Computed values

Crystal & Space group & System & Method & Result \\
\hline
MgO & - & sheet & HSE06 hybrid DFT & ionization potential 6.4 eV \\
rhombohedral lithium niobium bismuth oxide (Li$_{2}$NbBiO$_{6}$) & R3, #146 & (0001) biaxial strain, ε = +1.5% & DFT (PBEsol) & elastic strain energy 3.407 meV/atom; mean biaxial stress (tension positive) 3.464 GPa \\